First-principles data

[r2SCAN with HSE06 band edges] BaMgF4 [Cmc21], F vacancy, site 4a at 0 0.48 0.35: (0/+) defect level above the top of the valence band = 7.64 eV, (0/+) defect level below the bottom of the conduction band = 1.67 eV, (-/0) defect level above the top of the valence band = 7.95 eV, (-/0) defect level below the bottom of the conduction band = 1.36 eV